Simulation summary

## Ba1 Cl3 O3 Re1 (space group Cc)
r2SCAN+rVV10 results
formation enthalpy: -2.03 eV atom⁻¹

## ThIrPtB (space group P3212)
DFT (r2SCAN) results
formation enthalpy: -0.91 eV atom⁻¹